Computed values

rev-vdW-DF2 run on TiCl4 adsorbed on bare Nb(110), coverage 0.81 per nm², intact finished: shortest bond from adsorbate Ti to surface Nb = 2.61 Å